At the r2SCAN molecular dynamics level, one impact of a neutral 15 eV Ar atom on chlorinated monoclinic HfO2(-111), with 2.3 terminal Cl and 6.9 bridging Cl per nm² (incident along the normal, aimed at a point 0.1 Å from the highest Hf atom, on a line that passes 0.10 Å from Hf at the top and 1.27 Å from O 1.5 Å below the top, slab at 0 K, depths below the host's highest atom, negative above it) (remark: one trajectory, not a mean) shows a distance from the projectile to its nearest atom (at 54.8 fs) of 2.20 Å, a distance from the projectile to its nearest atom (at 68.4 fs) of 2.79 Å, a distance from the projectile to its nearest atom (at 81.9 fs) of 3.06 Å, a distance from the projectile to its nearest atom (at 95.1 fs) of 3.33 Å, a distance from the projectile to its nearest atom (at 108.2 fs) of 3.60 Å and a distance from the projectile to its nearest atom (at 121.3 fs) of 3.95 Å.
At the rev-vdW-DF2 level, the band of the O-H stretch of hydrogen-bonded OH bonded to Si (one mode per cell) at the reacting site before the step O-HfCl3* + H2S → O-HfCl2(SH)* + HCl (earlier: HfCl4 binds at O-H and loses Cl as HCl) on α-cristobalite SiO2(101) with 4.9 single silanols per nm² (1.6 nm² cell) (remark: not checked against measurements) shows an infrared intensity (per cell, field normal to the surface) of 120 km/mol.